Na3Cl2Br [#187], +1.5% biaxial strain parallel to (0001); SevenNet-0 (machine-learned potential); strain energy: 1.591 meV/atom; ⟨σ_∥⟩ (tension positive): 0.676 GPa
Y2AlN3 [#164], pressurized to 8 GPa; WC (remark: doubtful: the gap is so narrow that the bands may be inverted); harmonic average of the effective mass of holes over crystal directions: 0.417 m_e
β-diniobium nitride, ε_biax = -3.6% in the (0001) plane, all other strains zero; DFT (LDA); nearest-neighbor distance averaged over all atoms: 2.083 Å; shortest N–X distance (X in the first shell): 2.081 Å; distance from N to its farthest first-shell neighbor: 2.090 Å
B2 NiZn; DFT (PBEsol); ΔE_f: -0.3 eV/atom
ordered InTe0.5S0.5 [#46], pressurized to 2 GPa; DFT (PBE); calculated energy gap: 0.0 eV
GeBi4Te7 [#164], strained +2.25% in shear between [11-20] and [1-100]; rev-vdW-DF2; harmonic average of the effective mass of holes over crystal directions: 0.085 m_e; strain energy: 1.477 meV/atom; tangential stress: 0.634 GPa
Na2MgCrF7 weberite; DFT (r2SCAN); net spin moment: 0.3 μB/atom
NaNbO3 (sodium niobate) [#160]; MACE-MPA-0 (machine-learned potential); ΔE_f: -2.6 eV/atom [experiment: NaNbO3 (Pbcm): formation enthalpy = -1315.9 kJ/mol (298 K)]